DFT results

Crystal & Method & Remark & Result \\
\hline
rhombohedral BiAlO3 (11-20)/monoclinic YTaO4 (001) heterojunction & r2SCAN+rVV10 with HSE06 band edges & - & valence band lineup (BiAlO3 measured from YTaO4) 0.45 eV \\
hexagonal V2AlC (0001)/rhombohedral BiAlO3 (11-20) interface & r2SCAN+rVV10 & - & minimum atom–atom distance between film and substrate 1.96 Å; interfacial dipole shift 1.19 eV \\
Ta3Sb on top of a-Al2O3 & r2SCAN with HSE06 band edges & a learned potential made the glass; doubtful & p-SBH 4.215 eV \\
GaSb0.5625As0.4375/Al0.625Ga0.375As0.75Sb0.25, coherently strained to (001)-oriented InP & HSE06 with spin–orbit coupling & - & conduction band lineup (Al0.625Ga0.375As0.75Sb0.25 measured from GaSb0.5625As0.4375) 0.329 eV; valence band lineup (GaSb0.5625As0.4375 measured from Al0.625Ga0.375As0.75Sb0.25) 0.447 eV; calculated band gap Eg of GaSb0.5625As0.4375 0.693 eV; calculated band gap Eg of Al0.625Ga0.375As0.75Sb0.25 1.469 eV \\
AgMg(110) on HfC(001) (rock salt structure) & r2SCAN+rVV10 & - & work of separation 1.71 J m-2; work of adhesion (capped at twice the metal surface energy) 1.71 J m-2; wetting angle θ 55 degrees; interlayer distance at the interface 2.38 Å \\
rhombohedral HgIn (01-12)/rhombohedral Ba3W2O9 (01-12) interface & r2SCAN+rVV10 & this method failed a lab check: work of separation & work of separation 0.44 J m-2 \\
rhombohedral Ba2BiSbO6 (10-14)/cubic BeSe (110) interface & r2SCAN+rVV10 & - & work of separation 1.40 J m-2; minimum atom–atom distance between film and substrate 1.53 Å; interfacial dipole shift -1.35 eV \\
orthorhombic ZrSi2 (010) contact on orthorhombic MgSiN2 (010) & r2SCAN+rVV10 with HSE06 band edges & this method failed a lab check: a barrier's change between two metals on one substrate & n-SBH 2.44 eV; p-SBH 3.15 eV \\
tetragonal SnO2 (110)/tetragonal TeO2 (101) interface & r2SCAN+rVV10 & - & work of separation 0.79 J m-2; minimum atom–atom distance between film and substrate 2.05 Å; interfacial dipole shift 0.91 eV \\
Ir3Sc on top of a-SiO2 & r2SCAN meta-GGA & a learned potential made the glass & effective work function of the metal on the dielectric 3.745 eV; separated-electrode WF 3.286 eV \\
a-Si0.8Sr0.2O1.8/GaN interface & r2SCAN with hybrid band edges & a learned potential made the glass & valence band lineup (GaN measured from Si0.8Sr0.2O1.8) 1.838 eV \\
cubic VFeSb (110)/cubic ZrO2 (110) interface & r2SCAN+rVV10 & - & work of separation 1.75 J m-2; minimum atom–atom distance between film and substrate 1.86 Å; interfacial dipole shift 1.41 eV \\
trigonal SrMg2As2 (0001)/cubic Si (111) heterojunction & r2SCAN+rVV10 with HSE06 band edges & - & valence band lineup (SrMg2As2 measured from Si) -0.26 eV; conduction band lineup (SrMg2As2 measured from Si) 0.49 eV \\
Ge (110) with a Ti3Ga overlayer & r2SCAN with HSE06 band edges & this method failed its lab check & n-SBH 0.55 eV; p-SBH 0.10 eV \\
cubic TbAs (100)/cubic PbSe (100) interface & r2SCAN+rVV10 & this method failed a lab check: work of separation & work of separation 0.57 J m-2 \\
orthorhombic AuSn4 (010) contact on tetragonal InGaSb2 (100) [zincblende (110)] & r2SCAN+rVV10 with HSE06 band edges & this method failed a lab check: a barrier's change between two metals on one substrate & n-SBH 0.12 eV; p-SBH 0.00 eV \\
cubic AlAs (100)/cubic GaSb (110) interface & r2SCAN+rVV10 & - & work of separation 1.12 J m-2; minimum atom–atom distance between film and substrate 2.39 Å; interfacial dipole shift 0.98 eV \\
a-Si0.9Al0.1O0.78N0.78/4H-SiC interface & dielectric-dependent PBE0 & a learned potential made the glass & calculated band-gap energy of the gate insulator 6.268 eV \\
P21/c Ag2SiS3(001) on Fm-3m LaP(100) & r2SCAN+rVV10 with HSE06 band edges & - & valence band lineup (Ag2SiS3 measured from LaP) -1.47 eV; conduction band lineup (Ag2SiS3 measured from LaP) 0.96 eV \\
cubic ZnS (110)/cubic CuBr (110) heterojunction & HSE06 hybrid DFT & not checked against measurements & valence band lineup (ZnS measured from CuBr) -1.12 eV; conduction band lineup (ZnS measured from CuBr) 0.10 eV \\
tetragonal SrNb4O6 (001) contact on tetragonal MgTa2O6 (100) & r2SCAN+rVV10 with HSE06 band edges & this method failed a lab check: a barrier's change between two metals on one substrate & n-SBH 0.26 eV; p-SBH 4.18 eV \\
cubic ZrMo2 (110)/cubic TiN (100) interface & r2SCAN+rVV10 & - & work of separation 2.97 J m-2; minimum atom–atom distance between film and substrate 2.11 Å; CPD 1.14 eV \\
Os (0001) on ZnTiO3 (0001) & r2SCAN+rVV10 & - & interlayer distance at the interface 2.12 Å \\
V2C on ZnO(000-1) & r2SCAN meta-GGA & - & interfacial energy γ -2.49 J m-2 \\
Si (100) with a PtTe overlayer & r2SCAN with HSE06 band edges & this method failed its lab check & n-SBH 0.78 eV; p-SBH 0.34 eV \\
ZrSe2/MoSe2 van der Waals heterostructure & r2SCAN+rVV10 with HSE06 band edges & - & conduction band lineup (ZrSe2 measured from MoSe2) -1.053 eV \\
amorphous La0.7Hf0.3O1.41N0.16 on 4H-SiC & r2SCAN meta-GGA & a learned potential made the glass & dielectric film density 6.841 g/cm^3; insulator ε∞ 4.370 \\
P42/mnm SnO2(110) on Pmn21 AgCd2GaS4(100) & r2SCAN+rVV10 & - & work of separation 1.08 J m-2; minimum atom–atom distance between film and substrate 1.92 Å; interfacial dipole shift 0.23 eV \\
hexagonal Ba4Ta2O9 (0001)/rhombohedral Bi2Se3 (0001) interface & r2SCAN+rVV10 & - & work of separation 0.23 J m-2; minimum atom–atom distance between film and substrate 3.30 Å; interfacial dipole shift -1.12 eV \\
largely disordered Tl3Ni on top of a-ZrO2 & r2SCAN with HSE06 band edges & a learned potential made the glass; doubtful & p-SBH 4.038 eV \\
hexagonal NbN (10-10)/rhombohedral In6WO12 (11-20) interface & r2SCAN+rVV10 & - & minimum atom–atom distance between film and substrate 1.91 Å; interfacial dipole shift 1.66 eV \\
cubic La2Hf2O7 (110)/trigonal BaMg2P2 (0001) interface & r2SCAN+rVV10 & - & work of separation 0.87 J m-2; minimum atom–atom distance between film and substrate 1.98 Å; interfacial dipole shift -0.76 eV \\